Simulation summary

Crystal & Space group & Functional & Remark & Formation energy from the elements [eV/atom] \\
\hline
MnFePtNi & Pmmm, No. 47 & TPSS & doubtful: it includes the strain energy of another functional's geometry & -0.2 \\
Co$_2$PtNi$_4$ & Imm2, No. 44 & HSE06 & doubtful: it includes the strain energy of another functional's geometry & -0.1 \\